First-principles data

Q: What does DD-PBE0 on HSE06 geometries give for the V_B–C_B complex in c-BN (charge +1, spin 3/2, about Cs symmetry, nucleus: N with 3 B at 1.53 Å, with the most spin)?
A: The ¹⁴N isotropic hyperfine coupling constant is 15.2 MHz, the dipolar hyperfine coupling T of ¹⁴N (A∥ = A_iso + 2T) is 12.0 MHz, the ¹⁴N NQCC is 2.90 MHz and the net unpaired spin inside the atomic Voronoi polyhedron is 0.685 electrons.

Q: What does PBEsol on HSE06 geometries give for the V_Al–Sc_Al complex in w-AlN (charge -1, spin 1, about Cs symmetry, nucleus: N with 2 Al at 1.79 Å and 1 Sc at 1.96 Å, 3.29 Å from the atom with the most spin)?
A: The ¹⁴N isotropic hyperfine coupling constant is 5.05 MHz, the dipolar hyperfine coupling T of ¹⁴N (A∥ = A_iso + 2T) is 4.78 MHz, the ¹⁴N NQCC is -1.76 MHz and the net unpaired spin inside the atomic Voronoi polyhedron is 0.222 electrons.

Q: What does DD-PBE0 on HSE06 geometries give for the Mn_Ga–F_N complex in wurtzite GaN in #186 (charge +2, spin 2, about Cs symmetry, nucleus: N with 1 Mn at 1.92 Å and 3 Ga at 1.97 to 1.98 Å, 1.92 Å from the atom with the most spin)?
A: The ¹⁴N isotropic hyperfine coupling constant is -2.69 MHz, the dipolar hyperfine coupling T of ¹⁴N (A∥ = A_iso + 2T) is -1.48 MHz, the ¹⁴N NQCC is 0.94 MHz and the net unpaired spin inside the atomic Voronoi polyhedron is -0.051 electrons.

Task: estimate the HSE06 result for the N_O–N_O complex in sinoite (Si2N2O) (charge -1, spin 1/2, about Cs symmetry, nucleus: N with 3 Si at 1.72 to 1.73 Å, 2.76 Å from the atom with the most spin, mean of 2 alike) (remark: this charge is never the stable one).
Answer: ¹⁴N isotropic hyperfine coupling constant 1.58 MHz, dipolar hyperfine coupling T of ¹⁴N (A∥ = A_iso + 2T) 1.70 MHz, ¹⁴N NQCC -2.06 MHz, asymmetry parameter η 0.08, net unpaired spin inside the atomic Voronoi polyhedron 0.026 electrons and s-projected spin magnetization within the atom's PAW sphere 0.001 electrons

Q: What does DD-PBE0 on HSE06 geometries give for the Si_N–Si_N complex in beta-Si3N4 (charge +1, spin 1/2, on the N site with 3 Si at a mean 1.73 Å and the N site with 3 Si at a mean 1.73 Å, about C3 symmetry, nucleus: N with 3 Si at 1.71 to 1.73 Å, 5.42 Å from the atom with the most spin, mean of 3 alike) (remark: this charge is never the stable one)?
A: The ¹⁴N isotropic hyperfine coupling constant is 0.56 MHz, the dipolar hyperfine coupling T of ¹⁴N (A∥ = A_iso + 2T) is 0.14 MHz, the ¹⁴N NQCC is -2.27 MHz and the net unpaired spin inside the atomic Voronoi polyhedron is 0.002 electrons.

Task: estimate the PBEsol on HSE06 geometries result for the Si_Zr–N_O complex in monoclinic ZrO2 in #14 (charge 0, spin 1/2, on the O site with 4 Zr at a mean 2.21 Å, about C1 symmetry, nucleus: N with 1 Si at 1.77 Å and 3 Zr at 2.42 to 2.86 Å, part of the defect and with the most spin) (remark: this charge is never the stable one).
Answer: ¹⁴N isotropic hyperfine coupling constant 20.2 MHz, dipolar hyperfine coupling T of ¹⁴N (A∥ = A_iso + 2T) 31.1 MHz, ¹⁴N NQCC 4.19 MHz and net unpaired spin inside the atomic Voronoi polyhedron 0.689 electrons

Task: estimate the r2SCAN on HSE06 geometries result for the N_O–N_O complex in theta-Al2O3 (charge -1, spin 1/2, on the O site with 3 Al at a mean 1.79 Å and the O site with 3 Al at a mean 1.79 Å, about C2h symmetry, nucleus: N with 3 Al at 1.78 to 1.85 Å, part of the defect and with the most spin, mean of 2 alike) (remark: this charge is never the stable one; in a test radical the isotropic part was over 25% off the all-electron value).
Answer: ¹⁴N isotropic hyperfine coupling constant 50.9 MHz and dipolar hyperfine coupling T of ¹⁴N (A∥ = A_iso + 2T) 23.6 MHz